DFT results

compound; case; theory; remark; result
bare, unpassivated (101) surface of the anatase polymorph of TiO2; "surface Ti atom (bonded to 5 O, and to Cl of the adsorbate; 0.8 Å below the adsorbate-free surface's top heavy atom; one of 2 alike) beside reacted SiHCl3 (split into Cl2HSi (on O and Ti) and Cl (on Ti)), coverage 0.86 per nm²"; r2SCAN ΔSCF on r2SCAN+rVV10 geometries; "its lab check passed, but had no case like this; its calibration, in a metal, may not carry over; other products may be lower; less sure for a transition metal in a compound"; binding energy E_b of the titanium 2p3/2 level with respect to the vacuum level of the surface without adsorbates (calibrated to one measured line) 463.24 eV
(010)-oriented monoclinic HfO2 between two (001)-oriented TiN electrodes with O added at an areal density of 7.5 nm⁻²; "Ti atom (bonded to 1 O at 1.81 Å and 5 N at 2.04 to 2.21 Å; 2.7 Å from the defect's centre; in the electrode's outer plane) at H on O's site (2.0 Å into the monoclinic HfO2(010) from the electrode's outer plane) in a stack"; PBEsol ΔSCF on r2SCAN geometries; "atoms' shifts narrowly missed their lab check; one small model of the interface; includes a wider rearrangement of the stack; atoms move off their sites"; "Ti 2p3/2 BE (vs. E_F, calibrated to one measured line) 456.13 eV; shift in the titanium 2p binding energy from its average in the interior of the electrode in the structure without the defect 0.56 eV; initial-state component of the Ti 2p binding-energy shift, referenced to the average peak position inside the electrode in the defect-free structure 0.24 eV; screening contribution to the Ti 2p binding-energy shift, referenced to the average inside the electrode of the defect-free stack 0.32 eV"
bare Ti(0001); "surface Ti atom (bonded to 9 Ti, and to O and Ru of the adsorbate; 0.2 Å below the adsorbate-free surface's top heavy atom; one of 2 alike) beside reacted RuO4 (split into ORu (on Ti) and 3 × O (on Ti)), coverage 0.84 per nm²"; RPBE ΔSCF on r2SCAN+rVV10 geometries; "its lab check passed, but had no case like this; other products may be lower"; "Ti 2p3/2 binding energy (referenced to the Fermi level, calibrated to one measured line) 453.67 eV; XPS chemical shift of Ti 2p3/2 from the substrate component -0.07 eV"
(010)-oriented monoclinic ZrO2 between two (001)-oriented TiN electrodes; "Ti atom (bonded to 5 N at 2.08 to 2.14 Å and 1 O at 2.09 Å; bonded to the added O; 2.1 Å into the electrode from the electrode's outer plane) at O on N's site (in the electrode's outer plane) in a stack"; r2SCAN ΔSCF; "atoms' shifts narrowly missed their lab check; one small model of the interface; the stack has a lower, rebuilt form; the stack's own moments are left out"; "Ti 2p3/2 BE (vs. E_F, calibrated to one measured line) 455.07 eV; shift in the titanium 2p binding energy from its average in the interior of the electrode in the structure without the defect -0.05 eV"
clean (100)-oriented TiN surface; "surface Ti atom (bonded to 5 N, and to O of the adsorbate; 0.1 Å above the adsorbate-free surface's top heavy atom; one of 2 alike) beside intact adsorbed SO2, coverage 0.86 per nm²"; RPBE ΔSCF on r2SCAN+rVV10 geometries; "its lab check passed, but had no case like this; its calibration, in a metal, may not carry over"; Ti 2p3/2 binding energy (referenced to the Fermi level, calibrated to one measured line) 455.27 eV
orthorhombic Hf0.5Zr0.5O2 thin film between (111)-oriented TiN electrodes; "Ti atom (bonded to 3 N at 2.07 to 2.13 Å, 1 O at 2.16 Å and 1 Hf at 3.43 Å; 2.0 Å from the defect's centre; in the electrode's outer plane that the polarization points away from) at an O vacancy (1.4 Å outside the electrode's outer plane that the polarization points away from) in a stack"; PBEsol ΔSCF on r2SCAN geometries; "atoms' shifts narrowly missed their lab check; one small model of the interface; the stack's own moments are left out"; "Ti 2p3/2 BE (vs. E_F, calibrated to one measured line) 455.15 eV; shift in the titanium 2p binding energy from its average in the interior of the electrode in the structure without the defect -0.41 eV; initial-state component of the Ti 2p binding-energy shift, referenced to the average peak position inside the electrode in the defect-free structure -0.34 eV; screening contribution to the Ti 2p binding-energy shift, referenced to the average inside the electrode of the defect-free stack -0.07 eV"
a-Al2O3 (7.2 OH/nm²); "Ti atom (in Cl3Ti; bonded to 3 Cl, and to O of the surface) of the adsorbed product of the step O-H* + TiCl4 → O-TiCl3* + HCl, coverage 0.90 per nm²"; PBEsol ΔSCF on r2SCAN+rVV10 geometries; "its lab check passed, but had no case like this; one small patch, and a learned potential made the glass; the surface is metastable, as it has a lower form; its calibration, in a metal, may not carry over; the product may have lower forms; less sure, as electrons probably drifted into a level that the hole pulls down; less sure for a transition metal in a compound"; binding energy E_b of the titanium 2p3/2 level with respect to the vacuum level of the surface without adsorbates (calibrated to one measured line) 462.45 eV
bare β-Si3N4(0001); "Ti atom (in C6H18N3Ti; bonded to 3 N, and to 3 N of the surface) of reacted Ti(NMe2)4 (split into C6H18N3Ti (on N and Si) and C2H6N (on Si)), coverage 0.67 per nm²"; r2SCAN ΔSCF on r2SCAN+rVV10 geometries; "its lab check passed, but had no case like this; the surface is metastable, as it has a lower form; its calibration, in a metal, may not carry over; other products may be lower; less sure, as electrons probably drifted into a level that the hole pulls down; less sure for a transition metal in a compound"; binding energy E_b of the titanium 2p3/2 level with respect to the vacuum level of the surface without adsorbates (calibrated to one measured line) 462.31 eV